DFT results

Calculations on MoTc₂Si (Ama2, no. 40) with DFT (r2SCAN) yield a net magnetic moment μ of 0.00 μB/atom.
Calculations on Sr₂HfO₄ (P4₂/ncm, no. 138) with DFT (r2SCAN) yield a net magnetic moment μ of 0.00 μB/atom.
Calculations on BeB2S4 (P42/m) with DFT (r2SCAN) yield a net magnetic moment μ of 0.00 μB/atom.
Calculations on LaP₃N₆ (Pa-3, no. 205) with DFT (r2SCAN) yield a net magnetic moment μ of 0.00 μB/atom.
With r2SCAN+U, we obtain for Na₂TiMoO₆ (R3, no. 146) a net magnetic moment μ of 0.00 μB/atom.
Calculations on ordered Ga₀.₂Al₀.₈As (I-4, no. 82) with DFT (r2SCAN) yield a net magnetic moment μ of 0.00 μB/atom.
Calculations on Ni₃Ga₂Ge (P-6m2, no. 187) with DFT (r2SCAN) yield a net magnetic moment μ of 0.00 μB/atom.
With HSEsol, we obtain for RbCuMg₃Te₄ (Pm, no. 6) a net magnetic moment μ of 0.00 μB/atom.
With DFT (r2SCAN), we obtain for yttrium oxide fluoride (C2/c, no. 15) a net magnetic moment μ of 0.00 μB/atom.
Calculations on SnMo2O6 (P21/c) with r2SCAN+U yield a net magnetic moment μ of 0.44 μB/atom.
Calculations on CoNi₂Si₆ (P-3m1, no. 164) with DFT (r2SCAN) yield a net magnetic moment μ of 0.00 μB/atom.
Calculations on Cs₃MnO₄ (I-42m, no. 121) with r2SCAN+U (remark: the magnetic order is undecided) yield a net magnetic moment μ of 0.25 μB/atom.